DFT results

crystal; space group; case; method; V_avg for complete Na removal [V]
Na5Mn24O48; P4/m; element: Na; r²SCAN; 2.90